Computed values

PBEsol on HSE06 geometries run on 4H-SiC (P63mc), F on C's site next to Sc on Si's site, 4H polytype, charge +1, spin 1/2, on the hexagonal site of C and the quasi-cubic site of Si, about Cs symmetry, nucleus: C with 4 Si at 1.85 to 1.91 Å and 1 Sc at 2.94 Å, 1.85 Å from the atom with the most spin finished: isotropic ¹³C hyperfine coupling constant = 19.5 MHz, anisotropic ¹³C HFC A_aniso (A∥ = A_iso + 2A_aniso) = 6.70 MHz, spin density integrated over the atom's Voronoi cell = 0.070 electrons
PBEsol on HSE06 geometries run on diamond (carbon), beryllium on a lattice site next to boron on a lattice site, charge 0, spin 1/2, about Cs symmetry, nucleus: C with 4 C at 1.50 to 1.55 Å, 1.5 Å from the atom with the most spin, mean of 2 alike (remark: probably depends on the cell's size) finished: isotropic ¹³C hyperfine coupling constant = -3.85 MHz, anisotropic ¹³C HFC A_aniso (A∥ = A_iso + 2A_aniso) = 2.33 MHz, spin density integrated over the atom's Voronoi cell = 0.013 electrons